First-principles data

## high-temperature tetragonal NbPO<sub>5</sub>, +0.8% biaxial strain in the (100) plane
GGA-PBEsol results
energy relative to the unstrained cell: 1.139 meV/atom
mean in-plane stress, positive in tension: 1.843 GPa

## SnInF<sub>5</sub> in Immm, +1.5% biaxial strain in the (001) plane
r²SCAN results
energy relative to the unstrained cell: 2.743 meV/atom
mean in-plane stress, positive in tension: 1.364 GPa